First-principles data

hexagonal CdO2Si (P-6m2, hexagonal) by MACE-MPA-0 (machine-learned potential) (remark: doubtful: it includes the strain energy of another functional's geometry) => energy of formation -1.47 eV/atom
monoclinic B2Li3MnO6 (P21/c, monoclinic) by PBE+U => energy of formation -2.54 eV/atom
tetragonal BiSb (P4/mmm, tetragonal), Pm starting geometry by r²SCAN => energy of formation 0.08 eV/atom
monoclinic HfN3Ti2 (P21/m, monoclinic) by SevenNet-l3i5 (machine-learned potential) => energy of formation -1.76 eV/atom
hexagonal KO4ScSi (P63, hexagonal) by LDA (remark: doubtful: it includes the strain energy of another functional's geometry) => energy of formation -3.12 eV/atom
CeGeO4 (I41/a) by SevenNet-0 (machine-learned potential) => energy of formation -2.56 eV/atom
In5AlN5P (P3m1) by MACE-MPA-0 (machine-learned potential) => energy of formation -0.11 eV/atom
tetragonal AlCoCuPt (P4mm, tetragonal) by PET-OMat-S (machine-learned potential) => energy of formation -0.26 eV/atom
tetragonal Te5Tl2 (I4/m, tetragonal) by AM05 => energy of formation -0.03 eV/atom
rhombohedral AsGa2In2Sb3 (R3m, rhombohedral) by revPBE => energy of formation -0.19 eV/atom
triclinic Ge2SnTe3 (P1, triclinic), ordering with P1 symmetry, 50% of pairs unlike by PET-OMat-S (machine-learned potential) => energy of formation -0.16 eV/atom
monoclinic Cd2Hg3S3Te3Zn (Cm, monoclinic) by PET-OMat-S (machine-learned potential) => energy of formation -0.31 eV/atom
monoclinic O7Sb2Sn2 (P21/c, monoclinic) by GGA-PBEsol => energy of formation -1.28 eV/atom
Hg5ZnS5Se (P2) by GGA-PBEsol => energy of formation -0.27 eV/atom
triclinic GeO4Si (P1, triclinic), ordering with P1 symmetry, 62% of pairs unlike by GGA-PBEsol => energy of formation -2.28 eV/atom
monoclinic AlGa2InO6 (Cm, monoclinic) by revPBE (remark: doubtful: it includes the strain energy of another functional's geometry) => energy of formation -1.87 eV/atom
cubic Ho3Ni3Sb4 (I-43d, cubic) by GGA-PBE => energy of formation -0.79 eV/atom
orthorhombic CuSn4 (Ccce, orthorhombic) by GGA-PBE => energy of formation 0.03 eV/atom
rhombohedral ClN2O (R-3m, rhombohedral) by LDA => energy of formation 1.38 eV/atom
Cu2PbSiO4 (Pmmm) by PBE+D3 (remark: doubtful: it includes the strain energy of another functional's geometry) => energy of formation -0.89 eV/atom
Cl4MgZn, free-standing 2D crystal by GGA-PBE => energy of formation -1.56 eV/atom
Al2GaAs3 (Imm2) by PET-OMat-S (machine-learned potential) => energy of formation -0.43 eV/atom
trigonal CrN2Ta (P3m1, trigonal) by GGA-PBE => energy of formation -0.60 eV/atom
rhombohedral AlGa3O6 (R32, rhombohedral), ordering with R32 symmetry, 50% of pairs unlike by GGA-PBE (remark: doubtful: it includes the strain energy of another functional's geometry) => energy of formation -2.09 eV/atom